Simulation summary

Compound & Symmetry & System & Functional & Remark & Result \\
\hline
KNaCdSe$_2$ & I-4m2, tetragonal & - & DFT (PBEsol) & - & C13 10.14 GPa; C33 36.39 GPa; C44 0.34 GPa; Poisson's ratio from the Hill-averaged bulk and shear moduli 0.387 \\
Sc$_4$O$_4$IBr$_3$ & Cm, monoclinic & - & r2SCAN+D3(BJ)-ATM & - & formation enthalpy -3.09 eV/atom \\
TiAl3-type TaPd$_3$ & - & -1.5% biaxial strain in the (001) plane & CHGNet 0.3.0 (machine-learned potential) & without LO-TO splitting & highest optical phonon frequency at Γ 145 1/cm \\
InGaAlAs$_3$ & C222$_1$, orthorhombic & - & r2SCAN meta-GGA & - & formation enthalpy -0.48 eV/atom \\